1. a single Au adatom on Mo(110): transition-state theory on PBEsol with r2SCAN+rVV10's prefactor (remark: the same calculation in r2SCAN+rVV10 missed its lab check on barriers) site-to-site jump frequency per path along the easiest direction at 25 °C 6.7e+07 s⁻¹, site-to-site jump frequency per path along the easiest direction at 100 °C 4.3e+08 s⁻¹, site-to-site jump frequency per path along the easiest direction at 250 °C 3.5e+09 s⁻¹, site-to-site jump frequency per path along the easiest direction at 400 °C 1.1e+10 s⁻¹
2. individual molybdenum atom adsorbed on the (110) surface of tungsten under an equibiaxial compressive strain of 1.5%: transition-state theory on r2SCAN+rVV10 (remark: not checked against measurements) site-to-site jump frequency per path along the easiest direction at 25 °C 0.058 s⁻¹, site-to-site jump frequency per path along the easiest direction at 100 °C 31 s⁻¹, site-to-site jump frequency per path along the easiest direction at 250 °C 39000 s⁻¹, site-to-site jump frequency per path along the easiest direction at 400 °C 2e+06 s⁻¹
3. one Cu atom adsorbed on two Ir monolayers grown pseudomorphically on Ru(0001): transition-state theory on PBEsol with r2SCAN+rVV10's prefactor (remark: not checked against measurements; the added element's arrangement is assumed; only a scale, as the barrier is under 3 kT) site-to-site jump frequency per path along the easiest direction at 400 °C 1.5e+11 s⁻¹
4. individual Cu adatom on Ir(111) at +3% (tensile) in-plane biaxial strain: transition-state theory on RPBE with r2SCAN+rVV10's prefactor (remark: not checked against measurements; only a scale, as the barrier is under 3 kT) site-to-site jump frequency per path along the easiest direction at 250 °C 1.2e+11 s⁻¹, site-to-site jump frequency per path along the easiest direction at 400 °C 2.4e+11 s⁻¹
5. lone Cl ad-atom on Co(0001): transition-state theory on RPBE (remark: the same calculation in r2SCAN+rVV10 missed its lab check on barriers; only a scale, as the barrier is under 3 kT) site-to-site jump frequency per path along the easiest direction at 400 °C 2.4e+11 s⁻¹
6. one Rh adatom on Rh(111) with substitutional Sb at x = 0.25 in the first atomic layer: transition-state theory on PBEsol (remark: not checked against measurements; the added element's arrangement is assumed; only a scale, as the barrier is under 3 kT) site-to-site jump frequency per path along the easiest direction at 400 °C 1e+11 s⁻¹
7. lone Cl ad-atom on Cu(111): transition-state theory on PBEsol with r2SCAN+rVV10's prefactor (remark: the same calculation in r2SCAN+rVV10 missed its lab check on barriers; only a scale, as the barrier is under 3 kT) site-to-site jump frequency per path along the easiest direction at 100 °C 1.3e+11 s⁻¹, site-to-site jump frequency per path along the easiest direction at 250 °C 3e+11 s⁻¹, site-to-site jump frequency per path along the easiest direction at 400 °C 4.7e+11 s⁻¹
8. a single Zn adatom on monolayer MoS2: transition-state theory on HSE06//r2SCAN+rVV10 with r2SCAN+rVV10's prefactor (remark: the same calculation in r2SCAN+rVV10 missed its lab check on barriers; only a scale, as the barrier is under 3 kT) site-to-site jump frequency per path along the easiest direction at 25 °C 7.3e+11 s⁻¹, site-to-site jump frequency per path along the easiest direction at 100 °C 7.3e+11 s⁻¹, site-to-site jump frequency per path along the easiest direction at 250 °C 7.3e+11 s⁻¹, site-to-site jump frequency per path along the easiest direction at 400 °C 7.3e+11 s⁻¹
9. individual ruthenium atom adsorbed on the (110) surface of tantalum under an equibiaxial compressive strain of 3%: transition-state theory on RPBE with r2SCAN+rVV10's prefactor (remark: not checked against measurements) site-to-site jump frequency per path along the easiest direction at 25 °C 70 s⁻¹, site-to-site jump frequency per path along the easiest direction at 100 °C 8600 s⁻¹, site-to-site jump frequency per path along the easiest direction at 250 °C 2.1e+06 s⁻¹, site-to-site jump frequency per path along the easiest direction at 400 °C 4.3e+07 s⁻¹
10. a single Al adatom on Si(111), with one Cl on each top Si atom: transition-state theory on HSE06//r2SCAN+rVV10 with r2SCAN+rVV10's prefactor (remark: the same calculation in r2SCAN+rVV10 missed its lab check on barriers; the program warned about an electronic state; may depend on the cell and k-mesh) site-to-site jump frequency per path along the easiest direction at 25 °C 1.1e+10 s⁻¹, site-to-site jump frequency per path along the easiest direction at 100 °C 3.2e+10 s⁻¹, site-to-site jump frequency per path along the easiest direction at 250 °C 1.2e+11 s⁻¹